Computed values

We ran r²SCAN+U on Ba3Mo2O6 [I4/mmm] and found that its volumetric mass density is 6.47 g/cm³, its decomposition energy (negative if stable) is 125 meV atom⁻¹ and its density of states at the Fermi level is 0.24 per eV per atom. When trigonal Bi<sub>4</sub>Pt<sub>3</sub>Se<sub>3</sub> (bismuth platinum selenide) [P31m] is calculated with r²SCAN+rVV10, the volumetric mass density is 10.00 g/cm³, the decomposition energy (negative if stable) is 204 meV atom⁻¹, the crystal binding energy relative to isolated atoms is 3.84 eV atom⁻¹ and the density of states at the Fermi level is 0.20 per eV per atom. When orthorhombic La<sub>2</sub>CoO<sub>4</sub> is calculated with r²SCAN+U, the volumetric mass density is 6.83 g/cm³ and the decomposition energy (negative if stable) is 13 meV atom⁻¹. When orthorhombic AuTaS<sub>3</sub> (gold tantalum sulfide) [Cmcm] is calculated with r2SCAN meta-GGA, the volumetric mass density is 8.47 g/cm³, the decomposition energy (negative if stable) is 42 meV atom⁻¹ and the crystal binding energy relative to isolated atoms is 4.78 eV atom⁻¹.